| Compound | Space group | Case | Method | Result |
|---|---|---|---|---|
| Sr5S4Se | C2/m | - | MACE-MPA-0 (machine-learned potential) | formation energy -2.1 eV/atom |
| GeBiSbS4 | - | freestanding sheet | r²SCAN | calculated smallest direct gap 0.924 eV |
| IrSn | Pm-3m | - | HSE | calculated band gap 0.0 eV |
| orthorhombic ZnSiN2 | - | - | GGA-PBEsol | median energy of the optical transitions 8.531 eV |